{"formula": "orthorhombic O2 S1 Sb2", "sg": "Pnnm, No. 58", "xc": "PBE0", "theoretical energy band gap [eV]": 1.81}